DFT results

[AMSET without the carriers' screening of phonons (r2SCAN's bands fitted to HSE06's, with spin-orbit coupling)] CaSc2Te4 [C2/m], temperature: 300, bands: hse06, carriers: holes, doping: 19: μh (AMSET, 300 K) = 135 cm2/V·s, μh (AMSET, 300 K, second-best axis) = 162 cm2/V·s, polar optical phonon (POP) fraction of intrinsic hole scattering at 300 K = 98 %, 1/τ_POP (holes, pure crystal, 300 K) = 47.4 per ps, μh (p = 10¹⁹ cm⁻³, 300 K, AMSET) = 84 cm2/V·s, AMSET-predicted p-type electrical conductivity at a carrier density of 10¹⁹ cm⁻³ and T = 300 K = 134 S/cm
[AMSET (r2SCAN's bands fitted to HSE06's, with spin-orbit coupling)] Sc2SeS2 [Immm]: μh (AMSET, 300 K) = 98 cm2/V·s, AMSET power factor S²σ at optimal hole doping at 300 K = 15.2 μW/(cm K²), thermoelectric power from AMSET for 10¹⁹ holes/cm³ at 300 K = 186 μV/K, peak p-type ZT at 300 K with an assumed lattice thermal conductivity = 0.23, μh (AMSET, 300 K, second-best axis) = 61 cm2/V·s, 1/τ_POP (holes, pure crystal, 300 K) = 41.4 per ps
[AMSET without the carriers' screening of phonons (r2SCAN's bands fitted to HSE06's, with spin-orbit coupling)] CdGaSbS [R3m]: μh (AMSET, 300 K) = 472 cm2/V·s, AMSET power factor S²σ at optimal hole doping at 300 K = 7.1 μW/(cm K²), thermoelectric power from AMSET for 10¹⁹ holes/cm³ at 300 K = 153 μV/K, peak p-type ZT at 300 K with an assumed lattice thermal conductivity = 0.19, μh (AMSET, 300 K, second-best axis) = 690 cm2/V·s, 1/τ_POP (holes, pure crystal, 300 K) = 19.0 per ps
[AMSET (r2SCAN's bands fitted to HSE06's, with spin-orbit coupling)] Ba5Ce4ZrO15 [C2/m]: μh (AMSET, 300 K) = 3.11 cm2/V·s, AMSET power factor S²σ at optimal hole doping at 300 K = 4.2 μW/(cm K²), thermoelectric power from AMSET for 10¹⁹ holes/cm³ at 300 K = 388 μV/K, peak p-type ZT at 300 K with an assumed lattice thermal conductivity = 0.12, μh (AMSET, 300 K, second-best axis) = 3 cm2/V·s, 1/τ_POP (holes, pure crystal, 300 K) = 101.6 per ps